The Mg-C pair (Mg_Si–C_i) in 4H-SiC (quasi-cubic Si site, spin moment 1 μB in charge state -1 and 0 μB in charge state -2) was studied in HSE06 (remark: such barriers missed their lab check, and real ones can be far lower), where its classical electron-capture energy barrier from the crossing of the configuration-coordinate curves, initial charge -1 equals 0.01 eV, its non-radiative electron-capture barrier by Marcus theory, starting from charge state -1 equals 0.01 eV and its activation barrier for capture of a hole at charge -2, Marcus model equals 1.97 eV.
The Au-Na pair (Au_Si–Na_i) in Si (total spin moment of 0 μB in the 0 charge state and 1 μB in the -1 charge state, with a metastable structure in the 0 charge state) was studied in HISS (remark: the spin is unsure; a lower electronic state was found; the carrier changes its orbital on the way; such barriers missed their lab check, and real ones can be far lower), where its classical electron-capture energy barrier from the crossing of the configuration-coordinate curves, initial charge 0 equals 0.75 eV and its non-radiative electron-capture barrier by Marcus theory, starting from charge state 0 equals 0.22 eV.
The Li-H pair (Li_Ga–H_i) in beta-Ga2O3 (C2/m) (4-fold O-coordinated Ga site, mean distance 1.84 Å, total magnetic moment 2 μB for q = +1 and 1 μB for q = 0) was studied in HISS (remark: from an extrapolated curve; such barriers missed their lab check, and real ones can be far lower), where its classical electron-capture energy barrier from the crossing of the configuration-coordinate curves, initial charge +1 equals 0.75 eV.
Tc on Ti's site in rutile TiO2 (P42/mnm) (net spin 0 μB at charge +3 and 1 μB at charge +2) was studied in HSE06 (remark: depends on the cell's size; the host also self-traps holes; such barriers missed their lab check, and real ones can be far lower), where its hole capture barrier Eb (classical, CCD, initial charge state q = +2) equals 0.01 eV and its activation barrier for capture of a hole at charge +2, Marcus model equals 0.01 eV.
The Ca-H pair (Ca_Hf–H_i) in monoclinic HfO2 (total spin moment of 0 μB in the +1 charge state and 1 μB in the 0 charge state, with a metastable structure in the 0 charge state) was studied in HISS (remark: one charge is never the lowest (negative U); the carrier changes its orbital on the way; one vibration describes it poorly; from an extrapolated curve; such barriers missed their lab check, and real ones can be far lower), where its classical electron-capture energy barrier from the crossing of the configuration-coordinate curves, initial charge +1 equals 0.00 eV and its non-radiative electron-capture barrier by Marcus theory, starting from charge state +1 equals 0.02 eV.
C at the O position (C_O) in monoclinic ZrO2 (O site surrounded by 3 Zr atoms averaging 2.09 Å away, m_tot(q = +2) = 2 μB, m_tot(q = +1) = 1 μB, q = +1 not in its ground-state configuration) was studied in r2SCAN (remark: one charge is never the lowest (negative U); the spin is unsure; the host also self-traps holes; such barriers missed their lab check, and real ones can be far lower), where its hole capture barrier Eb (classical, CCD, initial charge state q = +1) equals 0.45 eV and its activation barrier for capture of a hole at charge +1, Marcus model equals 0.45 eV.
Within HISS, Li on Ga's site next to Zn on Ga's site in wurtzite GaN (P63mc) (net spin 1 μB at charge 0 and 2 μB at charge -1, in a metastable form at charge -1) (remark: such barriers missed their lab check, and real ones can be far lower) is found to have a classical electron-capture energy barrier from the crossing of the configuration-coordinate curves, initial charge 0 of 0.03 eV, a non-radiative electron-capture barrier by Marcus theory, starting from charge state 0 of 0.03 eV and an activation barrier for capture of a hole at charge -1, Marcus model of 1.09 eV.
The Y-vacancy pair (Y_Al–v_O) in corundum (Al2O3) (total spin moment of 0 μB in the +2 charge state and 1 μB in the +1 charge state, with a metastable structure in the +2 charge state) was studied in r2SCAN (remark: such barriers missed their lab check, and real ones can be far lower), where its classical electron-capture energy barrier from the crossing of the configuration-coordinate curves, initial charge +2 equals 2.33 eV, its non-radiative electron-capture barrier by Marcus theory, starting from charge state +2 equals 2.06 eV, its hole capture barrier Eb (classical, CCD, initial charge state q = +1) equals 0.25 eV and its activation barrier for capture of a hole at charge +1, Marcus model equals 0.23 eV.
Rh at the Hf position (Rh_Hf) in HfZrO4 (Pc) (μ_tot(q = +1) = 2 μB, μ_tot(q = 0) = 1 μB) was studied in HSE06 (remark: the host also self-traps holes; from an extrapolated curve; such barriers missed their lab check, and real ones can be far lower), where its hole capture barrier Eb (classical, CCD, initial charge state q = 0) equals 0.01 eV.
The P-P pair (P_Si–P_Si) in alpha-quartz SiO2 (μ_tot(q = +1) = 1 μB, μ_tot(q = 0) = 0 μB) was studied in r2SCAN (remark: one charge is never the lowest (negative U); one vibration describes it poorly; from an extrapolated curve; such barriers missed their lab check, and real ones can be far lower), where its classical electron-capture energy barrier from the crossing of the configuration-coordinate curves, initial charge +1 equals 0.26 eV.